Simulation summary

MoPt2-type WPt2, (001) biaxial strain, ε = +2%
functional: EAM (force field)
volume per atom: 16.4 Å³ per atom

Ta2Mo3IrAl2 in P4mm
functional: MACE-MPA-0 (machine-learned potential)
volume per atom: 15.6 Å³ per atom

NbGa in Cmcm
functional: HSE12
volume per atom: 16.3 Å³ per atom

Ti2AlN in P63/mmc, -2% uniaxial strain along [1-100]
functional: r2SCAN meta-GGA
volume per atom: 12.9 Å³ per atom

Sc2MnAgC in P4/mmm, ε_[001] = +1%, uniaxial
functional: GGA-PBEsol
volume per atom: 15.5 Å³ per atom

BeCd3S2Se2 in R3m, (10-10) biaxial strain, ε = +1%
functional: r2SCAN meta-GGA
volume per atom: 24.3 Å³ per atom

Ta2GaB in Cm
functional: r2SCAN+D3(BJ)
volume per atom: 14.7 Å³ per atom

Fe3MnB2 in Fmm2
functional: BEEF-vdW
remark: doubtful
volume per atom: 9.1 Å³ per atom

Mo3Cr in Immm, (001) biaxial strain, ε = -1%
functional: r2SCAN meta-GGA
volume per atom: 14.5 Å³ per atom

Be3ZnSe4 in P-43m, at 5 GPa
functional: PET-OMat-S (machine-learned potential)
volume per atom: 17.7 Å³ per atom

ordered Ba0.5Ca0.5Mg in C2/m
functional: HSE06 hybrid DFT
volume per atom: 36.8 Å³ per atom

FeCd2Ag in P4/mmm
functional: MACE-MPA-0 (machine-learned potential)
volume per atom: 17.9 Å³ per atom